Pd₆InSb in P6̄m2, neutral Sb antisite on the Pd site (Sb_{Pd}) (site 2 of 2), supercell size: 24 atoms | BLYP | density of electronic states g(E) within roughly 0.4 eV on either side of the Fermi level 0.461 states/eV per atom
YScInN3 in Pmmn, (010) surface, 7.1 Å film | HISS | VBM depth below vacuum 4.54 eV
Nb5Ru in P4/mmm, (110) surface, 9.1 Å film | DFT-PBEsol | work function 4.47 eV
HfSnS₃Se in P1̄, As-on-S substitution (As_{S}) (site 1 of 3), 1 out of 12 | r²SCAN+D3(BJ) | substitutional energy 2.24 eV
K₃ReH₆ in Fm3̄m | hybrid DFT (HSE06) | net spin moment 0.20 μB per atom
Cd₂Zn₃S₃Se₂ in R3m, (112̄0) surface, t_film = 4.0 Å | hybrid DFT (HSE06) | VBM depth below vacuum 6.60 eV
InSeO₃F in P2₁/m | DFT-PBEsol | volume 14.9 Å³ per atom
Sr₅S₄Se in C2/m, (100) surface, t_film = 18.4 Å | DFT (LDA) | E_vac − E_CBM 2.06 eV
InAl₃As₄ in P4̄m2, neutral In antisite on the As site (In_{As}) (site 2 of 5), 32-atom supercell, elemental reference states | hybrid DFT (HSE06) (remark: doubtful: it includes the strain energy of another functional's geometry) | defect formation energy 3.02 eV
Ti₄AlSnC₂ in P6̄m2, neutral Ti antisite on the Sn site (Ti_{Sn}), 32-atom supercell, elemental reference states | hybrid DFT (HSE06) (remark: doubtful: it includes the strain energy of another functional's geometry) | defect formation energy 1.11 eV
L12 MnNi3 in Pm-3m, Y substituting for Mn, 1 in 8 | DFT-PBEsol | density of electronic states g(E) within roughly 0.4 eV on either side of the Fermi level 1.127 states/eV per atom | near-E_F spin polarization 13.58 % | net spin magnetisation per cell 32.37 Bohr magnetons | largest local magnetic moment (spin contribution) 3.134 Bohr magnetons
Pt₂Ag₃ in I4/mmm, (101) surface, t_film = 11.0 Å | DFT-PBEsol | density of electronic states g(E) within roughly 0.2 eV on either side of the Fermi level 0.512 states/eV per atom
Ag3AsS4 in Pmn21, Br substituting for S (site 1 of 3), 1 in 16 | r²SCAN+D4 | substitutional energy -0.06 eV
V₃Mo₂ in R3̄m | MS-B86bl (remark: doubtful: it includes the strain energy of another functional's geometry) | formation energy from the elements -0.13 eV atom⁻¹
KLiCu2Cl4 in I222 | DFT-PBEsol | K_0 14 GPa
Ta₂MoCo₉ in P3̄m1 | DFT (r2SCAN) | density of electronic states g(E) within roughly 0.4 eV on either side of the Fermi level 0.791 states/eV per atom
Mg₃Ge₂ in P4₃2₁2, Ga-on-Ge substitution (Ga_{Ge}), 1 out of 16 | DFT-PBEsol | substitutional energy 0.02 eV
CdAs₂ in P4₁2₁2, (001) surface, t_film = 20.6 Å | DFT (LDA) | VBM depth below vacuum 4.83 eV
Sc₆Ru₅Ge in Immm | DFT-PBEsol | θ_D^el 397.4 K
Sr2Ca2Bi2S in I4/mmm, (100) surface, 7.8 Å film | WC | computed electronic band gap 0.00 eV
CaZrP in P4/nmm, (100) surface, t_film = 6.2 Å | DFT-PBEsol | specific surface energy 1.34 J/m^2
L12 Pt₃Ag in Pm3̄m, (311) surface, t_film = 4.8 Å | r²SCAN+SOC | work function 5.35 eV
Pt₅Cu₃ in R3̄m, neutral Pt-site vacancy (V_{Pt}) (site 1 of 3), supercell size: 32 atoms, chemical potential limit: Cu-rich | r²SCAN+SOC (remark: doubtful) | defect formation energy 1.23 eV
cubic Ti₂C, La-on-Ti substitution (La_{Ti}), 1 out of 32 | DFT (r2SCAN) | density of electronic states g(E) within roughly 0.4 eV on either side of the Fermi level 0.521 states/eV per atom